Computed values

We ran r²SCAN on neutral Cu(i) in In6ReO12 in R-3 (38-atom cell, from the pure elements) and found that its energy of formation is 2.53 eV.
We ran mBEEF on neutral v(N) (next to 3 Ga and 1 In) in In2Ga3Al2N7 in Cm (42-atom cell, from the pure elements) (remark: doubtful: it includes the strain energy of another functional's geometry) and found that its energy of formation is 3.22 eV.
We ran rSCAN on neutral v(Si) in Lu2Si2O7 in P41212 (44-atom cell, from the pure elements) (remark: doubtful: it includes the strain energy of another functional's geometry) and found that its energy of formation is 13.74 eV.
We ran HSE06 on neutral v(N) in Hf6C3N2O in P-1 (36-atom cell, from the pure elements) (remark: doubtful: it includes the strain energy of another functional's geometry) and found that its energy of formation is 3.29 eV.
When a neutral In-on-Ga antisite (site 1 of 2) in InGaAlSb3 in Pm (48-atom cell, from the pure elements) is calculated with HSE06 (remark: doubtful: it includes the strain energy of another functional's geometry), the energy of formation is 0.00 eV.
When neutral v(Sn) in Ca3PtGa3Sn2 in P31m (27-atom cell, from the pure elements) is calculated with HSE06 (remark: doubtful: it includes the strain energy of another functional's geometry), the energy of formation is 0.84 eV.
When neutral v(Cu) in Ba2UCu2S5 in C2/m (30-atom cell, from the pure elements) is calculated with HSE06 (remark: doubtful: it includes the strain energy of another functional's geometry), the energy of formation is 1.14 eV.
When neutral P(Rh) in MoRhP in Pnma (24-atom cell, from the pure elements) is calculated with PBEsol, the energy of formation is 3.19 eV.
We ran PBEsol on a neutral In vacancy (6-fold site) in a sheet of In3Se4 (28-atom cell, In-rich) and found that its energy of formation is 0.98 eV.
We ran HSE06 on neutral Xe(i) in Sc2ZrO in Cmmm (36-atom cell, from the pure elements) (remark: doubtful: it includes the strain energy of another functional's geometry) and found that its energy of formation is 7.54 eV.
When neutral v(Rh) (next to 6 Rh and 8 Sc) in Sc4Rh5In in P4/mmm (40-atom cell, from the pure elements) is calculated with PBEsol, the energy of formation is 2.59 eV.
We ran SevenNet-0 (machine-learned potential) on neutral B(i) in SrNb5O8 in P4/m (28-atom cell, from the pure elements) and found that its energy of formation is 0.40 eV.
When neutral v(Si) (site 3 of 6) in Si8C7Ge in Pmm2 (64-atom cell, from the pure elements) is calculated with OFR2 (remark: doubtful: it includes the strain energy of another functional's geometry), the energy of formation is 5.50 eV.
We ran HSE06 on neutral Ar(i) in MgZr2Al in P4/mmm (36-atom cell, from the pure elements) (remark: doubtful: it includes the strain energy of another functional's geometry) and found that its energy of formation is 5.67 eV.
We ran r²SCAN+D3(BJ) on a neutral Sc vacancy in YScCu in P31m (27-atom cell, from the pure elements) and found that its energy of formation is 1.89 eV.
When neutral v(Ti) in Ti2Ta3Ge3 in P63/mcm (32-atom cell, from the pure elements) is calculated with r²SCAN, the energy of formation is 1.98 eV.
We ran r²SCAN+rVV10 on a neutral Co-on-Ni antisite (next to 4 Co and 8 Ni) in CoNi6Cu in P4/mmm (32-atom cell, from the pure elements) and found that its energy of formation is 0.00 eV.
When neutral v(O) (next to 2 Bi and 2 Cu) in Cu2Bi5O12 in C2/m (38-atom cell, from the pure elements) is calculated with HSE06 (remark: doubtful: it includes the strain energy of another functional's geometry), the energy of formation is -0.21 eV.
We ran HSE06 on a neutral O vacancy in SrLa2AlO in P4/mmm (30-atom cell, from the pure elements) (remark: doubtful: it includes the strain energy of another functional's geometry) and found that its energy of formation is 6.97 eV.
When a neutral Cd vacancy (site 2 of 2) in Mg2CdZnO4 in Pm (32-atom cell, from the pure elements) is calculated with WC (remark: doubtful: it includes the strain energy of another functional's geometry), the energy of formation is 5.18 eV.
When neutral v(Cu) (10-fold site) in Cu2Te in Cmcm (36-atom cell, Te-rich) is calculated with MACE-MPA-0 (machine-learned potential) (remark: doubtful: it includes the strain energy of another functional's geometry), the energy of formation is 0.42 eV.
We ran r²SCAN+SOC on a neutral Ge interstitial in Ca2PdCu4Ge3 in P-4m2 (30-atom cell, from the pure elements) (remark: doubtful: it includes the strain energy of another functional's geometry) and found that its energy of formation is 1.50 eV.
When neutral v(Se) (site 4 of 4) in Zr5S2Se8 in C2/m (30-atom cell, from the pure elements) is calculated with r²SCAN+D3(BJ)-ATM, the energy of formation is 3.53 eV.
When neutral N(i) in ZrIrPt2 in P4/mmm (32-atom cell, from the pure elements) is calculated with BEEF-vdW (remark: doubtful: it includes the strain energy of another functional's geometry), the energy of formation is 2.46 eV.
When neutral v(Sn) in SnGe3 in Cmcm (32-atom cell, Ge-rich) is calculated with r²SCAN, the energy of formation is 2.88 eV.
We ran LDA on neutral Ge(Si) in GeSiC3 in Cm (50-atom cell, from the pure elements) (remark: doubtful: it includes the strain energy of another functional's geometry) and found that its energy of formation is 1.23 eV.
We ran LDA on neutral O(i) in scheelite-type YVO4 (24-atom cell, from the pure elements) (remark: doubtful: it includes the strain energy of another functional's geometry) and found that its energy of formation is 1.10 eV.
When neutral Si(C) in Ti4GaSiC2 in P-6m2 (32-atom cell, from the pure elements) is calculated with PBEsol, the energy of formation is 3.85 eV.
When neutral v(Al) in In3AlN2P2 in Amm2 (32-atom cell, from the pure elements) is calculated with vdW-DF3-opt1 (remark: doubtful: it includes the strain energy of another functional's geometry), the energy of formation is 3.36 eV.
We ran r²SCAN on neutral Hf(Ru) in HfRu2FeC in P4/mmm (30-atom cell, from the pure elements) and found that its energy of formation is 1.43 eV.
When neutral v(Ag) in K3Ag2F7 in Ccce (24-atom cell, from the pure elements) is calculated with PBEsol, the energy of formation is 1.82 eV.
When neutral In(Ag) (site 2 of 5) in Ag14InSn in P4/mmm (32-atom cell, from the pure elements) is calculated with r²SCAN-L (remark: doubtful: it includes the strain energy of another functional's geometry), the energy of formation is -0.02 eV.